a Si vacancy near the interface of pseudomorphic Ge on Si(001), 3.4 Å into the Si from interface 1, at a site bonded to 4 Si by DFT (r2SCAN) (remark: one site in one model; shallow levels aren't counted) => stable charge across the gap of Ge -2 e